With r2SCAN+U+rVV10, we obtain for the (02-21) surface of Ni(NO3)2 (R-3) an ionization potential of 7.81 eV.
With r2SCAN, we obtain for the (711) surface of Na2Tl5Ag3Mg2Hg2S14 (C2/m) an ionization potential of 5.21 eV.